Simulation summary

* IrNaSi3 (I4mm, #107): r²SCAN magnetic moment 0.00 μB/atom